DFT results

Compound & System & Theory & Remark & Result \\
\hline
amorphous InGaZnO4 & In atom (with a share of the trapped electrons; neighbours O at 2.19, 2.23, 2.35 and 2.36 Å; nearest metal Zn at 2.69 Å; 3.23 Å from the defect) at interstitial H (charge -1; as a hydroxyl; nearest metals Ga at 2.5 Å, In at 2.6 Å, Zn at 2.8 Å, Zn at 2.9 Å and In at 3.1 Å) & r²SCAN & not checked against measurements; a learned potential made the glass; it may ionize in a larger cell; metals trap two of the electrons, and in HSE06 such forms are almost never as stable as charge +1; without the cell's charged background, about 0.2 eV higher per unit of positive charge; with the core hole its sign may differ & In 1s XPS binding energy shift (initial-state approximation) referenced to the mean of all In sites in the defect-free film 0.22 eV; defect-induced initial-state shift in the In 1s binding energy of the same atom -0.25 eV \\
In-Ga-Zn oxide (amorphous, 4:1:1 metal atomic ratio) & In atom (neighbours O at 2.12, 2.12, 2.15, 2.30, 2.33 and 2.42 Å; nearest metal In at 3.18 Å; 2.7 Å from the defect) at interstitial H (charge +1; as a hydroxyl; nearest metals In at 2.6 Å, Zn at 2.6 Å, In at 2.7 Å, In at 2.8 Å and Ga at 3.2 Å) & r²SCAN & not checked against measurements; a learned potential made the glass; without the cell's charged background, about 0.2 eV higher per unit of positive charge; with the core hole its sign may differ & In 1s XPS binding energy shift (initial-state approximation) referenced to the mean of all In sites in the defect-free film 0.60 eV; defect-induced initial-state shift in the In 1s binding energy of the same atom 0.43 eV \\
amorphous In-Ga-Zn oxide (In:Ga:Zn = 1:1:2) & In atom (neighbours O at 2.05, 2.14, 2.15, 2.16, 2.29 and 2.48 Å; nearest metal Zn at 2.98 Å), defect-free, quenched sample 5 & r²SCAN & not checked against measurements; a learned potential made the glass & In 1s XPS binding energy shift (initial-state approximation) referenced to the mean of all In sites in the defect-free film -0.12 eV \\
In-Ga-Zn oxide (amorphous, 2:1:2 metal atomic ratio) & In atom (bonded to 6 O; 2.84 Å from the defect) at interstitial H (charge -1; as a hydroxyl; nearest metals Zn at 2.3 Å, In at 2.5 Å, Zn at 2.5 Å, In at 2.6 Å and Ga at 2.7 Å) & r²SCAN & not checked against measurements; a learned potential made the glass; it may ionize in a larger cell; metals trap two of the electrons, and in HSE06 such forms are almost never as stable as charge +1; includes a lasting rearrangement of the glass; without the cell's charged background, about 0.2 eV higher per unit of positive charge; with the core hole its sign may differ & In 1s XPS binding energy shift (initial-state approximation) referenced to the mean of all In sites in the defect-free film 0.17 eV; defect-induced initial-state shift in the In 1s binding energy of the same atom 0.12 eV \\
In-Ga-Zn oxide (amorphous, 5:1:3 metal atomic ratio) & In atom (neighbours O at 2.10, 2.12, 2.13, 2.13 and 2.17 Å; nearest metal Zn at 2.94 Å; 2.32 Å from the defect) at an O vacancy (charge +2; the missing O was bonded to 2 In, 1 Ga and 1 Zn; nearest metals In at 2.3 Å, In at 2.3 Å, Zn at 2.5 Å, Ga at 2.9 Å and In at 3.3 Å) & r²SCAN & not checked against measurements; a learned potential made the glass; the structure isn't a minimum in HSE06; includes a lasting rearrangement of the glass; without the cell's charged background, about 0.2 eV higher per unit of positive charge; with the core hole its sign may differ & In 1s XPS binding energy shift (initial-state approximation) referenced to the mean of all In sites in the defect-free film 0.33 eV; defect-induced initial-state shift in the In 1s binding energy of the same atom 0.42 eV \\
a-In-Ga-O (cation ratio In:Ga = 1:5) & In atom (bonded to 5 O; 3.48 Å from the defect) at an O vacancy (charge 0; the missing O was bonded to 1 In and 3 Ga; nearest metals Ga at 1.3 Å, In at 2.2 Å, Ga at 2.4 Å, Ga at 3.0 Å and In at 3.5 Å) & r²SCAN & not checked against measurements; a learned potential made the glass; with the core hole its sign may differ & In 1s XPS binding energy shift (initial-state approximation) referenced to the mean of all In sites in the defect-free film 0.46 eV; defect-induced initial-state shift in the In 1s binding energy of the same atom 0.04 eV \\
In-Ga-Zn oxide (amorphous, 10:1:1 metal atomic ratio) & In atom (bonded to 6 O; 3.55 Å from the defect) at interstitial H (charge -1; as H on metal; nearest metals In at 1.8 Å, In at 1.8 Å, In at 3.2 Å, In at 3.3 Å and In at 3.5 Å) & r²SCAN & not checked against measurements; a learned potential made the glass; usually not the lowest form at this charge; includes a lasting rearrangement of the glass; without the cell's charged background, about 0.2 eV higher per unit of positive charge; with the core hole its sign may differ & In 1s XPS binding energy shift (initial-state approximation) referenced to the mean of all In sites in the defect-free film -0.07 eV; defect-induced initial-state shift in the In 1s binding energy of the same atom -0.35 eV \\
a-In-Ga-O (cation ratio In:Ga = 3:1) & In atom (bonded to 6 O; 3.45 Å from the defect) at interstitial H (charge +1; as a hydroxyl; nearest metals In at 2.4 Å, Ga at 2.6 Å, In at 2.7 Å, In at 2.9 Å and Ga at 3.2 Å) & r²SCAN & not checked against measurements; a learned potential made the glass; without the cell's charged background, about 0.2 eV higher per unit of positive charge; with the core hole its sign may differ & In 1s XPS binding energy shift (initial-state approximation) referenced to the mean of all In sites in the defect-free film 0.32 eV; defect-induced initial-state shift in the In 1s binding energy of the same atom 0.16 eV \\
In-Ga-Zn oxide (amorphous, 2:1:1 metal atomic ratio) & In atom (with a share of the trapped electrons; neighbours O at 2.10, 2.18, 2.35 and 2.52 Å; nearest metal Ga at 2.77 Å; 2.86 Å from the defect) at interstitial H (charge -1; as a hydroxyl; nearest metals Ga at 2.4 Å, Zn at 2.6 Å, Ga at 2.6 Å, Ga at 2.6 Å and In at 2.9 Å) & r²SCAN & not checked against measurements; a learned potential made the glass; the structure isn't a minimum in HSE06; metals trap two of the electrons, and in HSE06 such forms are almost never as stable as charge +1; includes a lasting rearrangement of the glass; without the cell's charged background, about 0.2 eV higher per unit of positive charge; with the core hole its sign may differ & In 1s XPS binding energy shift (initial-state approximation) referenced to the mean of all In sites in the defect-free film 0.70 eV; defect-induced initial-state shift in the In 1s binding energy of the same atom 0.46 eV \\
amorphous In-Ga-Zn oxide (In:Ga:Zn = 4:2:3) & In atom (neighbours O at 2.08, 2.08, 2.16, 2.19 and 2.22 Å; nearest metal In at 3.07 Å), defect-free, quenched sample 1 & r²SCAN & not checked against measurements; a learned potential made the glass & In 1s XPS binding energy shift (initial-state approximation) referenced to the mean of all In sites in the defect-free film 0.22 eV \\
amorphous In2O3 & In atom (with a share of the trapped electrons; neighbours O at 2.13, 2.16 and 2.19 Å; nearest metal In at 3.18 Å; 2.95 Å from the defect) at interstitial H (charge -1; as a hydroxyl; nearest metals In at 2.9 Å, In at 2.9 Å, In at 2.9 Å, In at 3.0 Å and In at 3.0 Å) & r²SCAN & not checked against measurements; a learned potential made the glass; it may ionize in a larger cell; metals trap two of the electrons, and in HSE06 such forms are almost never as stable as charge +1; includes a lasting rearrangement of the glass; without the cell's charged background, about 0.2 eV higher per unit of positive charge; with the core hole its sign may differ & In 1s XPS binding energy shift (initial-state approximation) referenced to the mean of all In sites in the defect-free film 0.26 eV; defect-induced initial-state shift in the In 1s binding energy of the same atom 0.14 eV \\